Calculated properties

Pt₇Cu₅ [#25], neutral Hᵢ defect, supercell size: 36 atoms; r2SCAN+SOC; DOS within ~0.4 eV of EF: 0.668 states/eV per atom